Calculated properties

cubic W (Fm-3m) was studied in DFT (PBEsol), where its D(E) averaged from about 0.2 eV below to about 0.2 eV above E_F equals 1.290 states/eV per atom and its Fermi velocity averaged over the Fermi surface equals 4.741 10⁵ m/s.
orthorhombic ClF3 (Cmc21) was studied in DFT-LDA (remark: doubtful: this method may have relaxed the cell to another structure than the given one), where its electron band mass equals 1.63 m0.
Within DFT (PBEsol), GaAl2N3 (I-4m2) (remark: without LO-TO splitting) is found to have an ω_max(Γ) of 765 cm^-1.
Within DFT-LDA, SnSi5C6 (P3m1) is found to have a lattice constant a of 3.143 Å, a c of 15.52 Å, a ρ of 4.142 g/cm^3 and a mean NN distance of 1.890 Å.
Within SevenNet-l3i5 (machine-learned potential), rhombohedral AuAg2CuIn (R3m) is found to have a V/N of 18.0 Å^3/atom.
Within PET-OMat-S (machine-learned potential), trigonal InGaAlP3 (P3m1) is found to have a V/N of 22.6 Å^3/atom.
monoclinic ordered Sc0.5Al0.5N (Cm) was studied in DFT (PBEsol), where its theoretical energy gap equals 2.57 eV.
PbSiGe2 (P3m1) (-3% biaxial strain in the (11-20) plane) was studied in DFT (PBE), where its V/N equals 26.5 Å^3/atom.